WGeSi [Cm], +3% uniaxial strain along [010] by MACE-MPA-0 (machine-learned potential) → E_strain 17.70 meV per atom, applied uniaxial stress (σ > 0 for tension) 12.75 GPa